* FeGeOSe (space group Pca21), sheet, 1 layer: rVV10 (remark: not the ground state) cleavage energy Ecl 0.49 J/m2
* GaAlSeS (space group P3m1), sheet, 4 layers: rVV10 cleavage energy Ecl 0.35 J/m2
* MoTe2 (space group P-6m2), sheet, 2 layers: DFT (LDA) cleavage energy Ecl 0.21 J/m2
* CdPSe2S (space group C2/m), sheet, 2 layers: HSE06+D3 cleavage energy Ecl 0.21 J/m2
* Hf2ZrS4Se2 (space group C2), sheet, 2 layers: r²SCAN+D3(BJ) cleavage energy Ecl 0.34 J/m2
* Al2Se5 (aluminum selenide) (space group C2/m), freestanding sheet, 2L: HSE06+D3 cleavage energy Ecl 0.19 J/m2
* HfZr2S6 (hafnium zirconium sulfide) (space group R-3), freestanding sheet, 2L: rVV10 cleavage energy Ecl 0.39 J/m2
* HfZrVS6 (space group Cm), sheet, 1 layer: r²SCAN+D3(BJ) cleavage energy Ecl 0.36 J/m2
* GeNb4Se8 (space group C2/m), freestanding sheet, number of layers: 1: r²SCAN+rVV10 cleavage energy Ecl 0.44 J/m2
* GeMnSe4 (space group P2/m), freestanding sheet, 2L: rVV10 cleavage energy Ecl 0.43 J/m2
* S2Sb2Te (space group R3m), freestanding sheet, number of layers: 1: SevenNet-0+D3(BJ) (machine-learned potential) cleavage energy Ecl 0.41 J/m2
* S2Se2SnZr (space group C2/m), freestanding sheet, 2L: rVV10 cleavage energy Ecl 0.37 J/m2
* SiSnTe3 (space group P-31m), freestanding sheet, number of layers: 1: r²SCAN+rVV10 cleavage energy Ecl 0.31 J/m2
* Cu2SnCl6 (copper tin chloride) (space group R-3), freestanding sheet, 2L: rVV10 cleavage energy Ecl 0.31 J/m2
* TaMoReS6 (tantalum molybdenum rhenium sulfide) (space group Cm), freestanding sheet, number of layers: 1: rev-vdW-DF2 cleavage energy Ecl 0.37 J/m2
* Co2AsTe2 (space group P63/mmc), sheet, 3 layers: rVV10 cleavage energy Ecl 0.61 J/m2
* Hf2S3Te (space group Pm), freestanding sheet, 2L: rev-vdW-DF2 cleavage energy Ecl 0.32 J/m2
* AuF2 (gold fluoride) (space group Cmce), freestanding sheet, 2L: r²SCAN+D3(BJ) cleavage energy Ecl 0.43 J/m2
* NbSe2IBr (space group P-1), sheet, 2 layers: rVV10 cleavage energy Ecl 0.33 J/m2
* 1T-NbTe2 (space group P-3m1), sheet, 1 layer: rVV10 cleavage energy Ecl 0.50 J/m2
* S7SeZr4 (space group Cm), freestanding sheet, 2L: r²SCAN+D3(BJ) cleavage energy Ecl 0.37 J/m2
* ScSe5 (scandium selenide) (space group Cmcm), freestanding sheet, number of layers: 1: DFT (LDA) cleavage energy Ecl 0.17 J/m2
* GeSb4SnTe8 (space group Pm), freestanding sheet, number of layers: 1: SevenNet-l3i5+D3(BJ) (machine-learned potential) cleavage energy Ecl 0.49 J/m2
* WSnS2Te2 (space group Cm), sheet, 3 layers: r²SCAN+rVV10 (remark: doubtful) cleavage energy Ecl 0.42 J/m2